Simulation summary

Task: estimate the r2SCAN meta-GGA result for tetragonal CoRuTiZn (P4mm).
Answer: net magnetic moment 0.00 μB per atom

Q: What does r2SCAN meta-GGA give for shandite Rh3Sn2S2 (R-3m)?
A: The net magnetic moment is 0.08 μB per atom.

Task: estimate the r2SCAN meta-GGA result for tetragonal CoGa2 (I4/mmm).
Answer: net magnetic moment 0.00 μB per atom

Q: What does r2SCAN+U give for triclinic CoCs2F12Pd3 (P-1)?
A: The net magnetic moment is 0.28 μB per atom.

Q: What does r2SCAN+rVV10 give for Tl3InNp2Se6 (C2/m)?
A: The net magnetic moment is 0.67 μB per atom.

Task: estimate the r2SCAN meta-GGA result for orthorhombic AgF7Rh (Pnma).
Answer: net magnetic moment 0.00 μB per atom

Q: What does r2SCAN meta-GGA give for CuGeF5 (Immm)?
A: The net magnetic moment is 0.00 μB per atom.

Q: What does r2SCAN meta-GGA give for tetragonal Al5Co4Ni (P4/mmm)?
A: The net magnetic moment is 0.00 μB per atom.

Task: estimate the r2SCAN meta-GGA result for Ni12Al3Ge (P4/mmm).
Answer: net magnetic moment 0.19 μB per atom

Q: What does r2SCAN meta-GGA give for tetragonal Al8CaMn4 (I4/mmm)?
A: The net magnetic moment is 0.00 μB per atom.

Task: estimate the r2SCAN meta-GGA result for cubic AgGaLa2 (Fm-3m).
Answer: net magnetic moment 0.07 μB per atom

Task: estimate the r2SCAN meta-GGA result for monoclinic CuNpO6Pb2 (C2/m).
Answer: net magnetic moment 0.00 μB per atom

Task: estimate the r2SCAN meta-GGA result for Sr6IrIn2 (P21/c).
Answer: net magnetic moment 0.11 μB per atom

Task: estimate the r2SCAN+rVV10 result for orthorhombic CaCuGdSe2Te (Cmcm).
Answer: net magnetic moment 0.00 μB per atom

Q: What does r2SCAN+U give for ThPu2F11 (Ibam)?
A: The net magnetic moment is 0.64 μB per atom.

Q: What does r2SCAN+U+rVV10 give for rhombohedral FTi (R-3m)?
A: The net magnetic moment is 0.00 μB per atom.

Task: estimate the r2SCAN meta-GGA result for CaLa5Zn4 (P4/mmm).
Answer: net magnetic moment 0.01 μB per atom

Q: What does r2SCAN meta-GGA give for Y4Mg3Mn2 (P2/m)?
A: The net magnetic moment is 0.00 μB per atom.

Q: What does r2SCAN meta-GGA give for monoclinic Au2Zn4Zr3 (C2/m)?
A: The net magnetic moment is 0.00 μB per atom.

Task: estimate the r2SCAN meta-GGA result for AgCrTiS4 (P21/m).
Answer: net magnetic moment 0.00 μB per atom

Q: What does r2SCAN meta-GGA give for L12 Co3Pt?
A: The net magnetic moment is 1.59 μB per atom.

Q: What does r2SCAN+rVV10 give for orthorhombic CsF2PuSe (Cmcm)?
A: The net magnetic moment is 1.00 μB per atom.

Task: estimate the r2SCAN meta-GGA result for tetragonal Al4Pd5Ti (P4/mmm).
Answer: net magnetic moment 0.00 μB per atom

Task: estimate the r2SCAN+rVV10 result for rhombohedral Mn2SeTe2 (R-3m).
Answer: net magnetic moment 1.60 μB per atom

Task: estimate the r2SCAN meta-GGA result for monoclinic C5SSc12 (C2/m).
Answer: net magnetic moment 0.03 μB per atom

Task: estimate the r2SCAN+rVV10 result for EuAg2SiSe4 (I222).
Answer: net magnetic moment 0.00 μB per atom

Q: What does r2SCAN meta-GGA give for VPd9Al2 (P4/mmm)?
A: The net magnetic moment is 0.00 μB per atom.

Task: estimate the r2SCAN meta-GGA result for tetragonal IrTaTi2 (P4_2/mmc).
Answer: net magnetic moment 0.00 μB per atom

Task: estimate the r2SCAN meta-GGA result for orthorhombic Al6Co5Mn (Cmmm).
Answer: net magnetic moment 0.14 μB per atom

Task: estimate the r2SCAN meta-GGA result for monoclinic Ce2Na3NpS6 (C2/m).
Answer: net magnetic moment 0.50 μB per atom

Q: What does r2SCAN meta-GGA give for tetragonal La2O5Pd (I4/m)?
A: The net magnetic moment is 0.25 μB per atom.

Q: What does r2SCAN meta-GGA give for tetragonal Cu10Fe4S20Sn5Zn (I-42m)?
A: The net magnetic moment is 0.00 μB per atom.